DFT-LDA predicts that tetragonal intermetallic CrPd2Ag (#123) has a magnetization M of 0.84 μB/atom.

HSE12s predicts that Pb2Cd2SnSe5 (P-1) (at 3 GPa) has a calculated VBM–CBM gap of 0.76 eV.

GGA-PBEsol predicts that BaLuMn2O6 (P4/mmm) has a magnetization M of 0.69 μB/atom.

GGA-PBEsol predicts that Cd2Zn4S2TeSe3 (Cm) has a calculated VBM–CBM gap of 0.74 eV.

HLE17 gives Mg2SeS (Pmc21) a hole conductivity effective mass (directional harmonic mean) of 1.224 m0 and a median optical excitation energy of 7.767 eV.

GGA-PBEsol gives rhombohedral chromium titanium hafnium nitride (CrTi2HfN4) (#160) (under 2 GPa pressure) a lattice constant a of 3.037 Å, a unit cell dimension c of 28.67 Å, a mass density of 8.316 g/cm^3, a nearest-neighbor distance averaged over all atoms of 2.105 Å, a d_min(Ti–first shell) of 2.111 Å and a maximum first-shell Ti–neighbour separation r_max of 2.133 Å.

HSE06 hybrid DFT predicts that cubic potassium actinium chloride (KAcCl4) (#227) has a relative energy vs. P4/mmm ordering of 38.58 meV per atom.

HSE06 hybrid DFT gives rhombohedral ordered Ba0.5Sr0.5Zn (#160) a calculated VBM–CBM gap of 0.00 eV.

GGA-PBEsol predicts that LaPdAl (P-6m2) has a mean density of states in a window of roughly ±0.2 eV centred on EF of 0.879 states/eV per atom and a mean Fermi velocity ⟨vF⟩ of 4.108 10⁵ m/s.

GGA-PBEsol predicts that Rb2Ga2As2O (C2/m) has an extinction coefficient at 193 nm of 1.983.

DFT-LDA predicts that monoclinic intermetallic Ni3Ag2In (#5) has a V/N of 13.6 Å^3/atom.

PET-OMat-S (machine-learned potential) predicts that trigonal GeWS2Se2 (#164) (remark: doubtful: it includes the strain energy of another functional's geometry) has a ΔEf of -0.24 eV atom⁻¹.